- gaseous TaCl5(NH3)⁺, doublet, cation of: amminepentachlorotantalum: ωB97X-D3(BJ) shortest centre–ligand Ta–Cl bond distance 2.229 Å, longest Ta–Cl distance from the central atom to a ligand 2.446 Å, Ta–N distance 2.325 Å, smallest angle subtended at tantalum by two bonded chlorine atoms 63 deg, largest ∠Cl–Ta–Cl 153 deg, minimum Cl-Ta-N angle 81 deg